Calculations on cubic Al7 Co1 [Fm-3m, No. 225] (on the lattice of CoPd7) with HSE06 (remark: doubtful; without LO-TO splitting) yield a highest Γ-point phonon frequency of 388 cm-1.

Calculations on tetragonal Br5 In2 K3 [I4/mmm, No. 139] (+3.38% shear strain between [110] and [001]) with PBEsol (remark: without LO-TO splitting) yield a highest Γ-point phonon frequency of 135 cm-1.

Calculations on monoclinic Br1 C3 N1 [P2_1/m, No. 11] (at 3 GPa) with r²SCAN+D3(BJ) (remark: without LO-TO splitting) yield a highest Γ-point phonon frequency of 2317 cm-1.

Calculations on ZnInGaHfN4 [Pm] with PBEsol (remark: without LO-TO splitting) yield a highest Γ-point phonon frequency of 710 cm-1.

Calculations on tetragonal Ba1 Cu2 Mg2 [I4/mmm, No. 139] (+1.5% uniaxial strain along [001]) with PBEsol (remark: without LO-TO splitting) yield a highest Γ-point phonon frequency of 252 cm-1.

Calculations on triclinic ordered Al0.5Ga1.5S3 [P1, No. 1] with PBEsol (remark: without LO-TO splitting) yield a highest Γ-point phonon frequency of 486 cm-1.

Calculations on tetragonal Ni2 Si2 Ta1 [I4/mmm, No. 139] with r2SCAN (remark: without LO-TO splitting) yield a highest Γ-point phonon frequency of 564 cm-1.

Calculations on orthorhombic Hf1 Pd5 [Cmmm, No. 65] (on the lattice of Pd5Zn) with SevenNet-l3i5 (machine-learned potential) (remark: without LO-TO splitting) yield a highest Γ-point phonon frequency of 216 cm-1.